First-principles data

alpha-quartz SiO2 in P3221, F on O's site next to interstitial H, charge +1, spin 1/2, about C1 symmetry, nucleus: F with 2 Si at 1.73 to 1.79 Å, part of the defect, 3.77 Å from the atom with the most spin | PBEsol on HSE06 geometries (remark: this charge is never the stable one; in a test radical the isotropic part was over 25% off the all-electron value) | isotropic ¹⁹F hyperfine coupling a 9.40 MHz | axial ¹⁹F hyperfine coupling b (A∥ = a + 2b) 1.54 MHz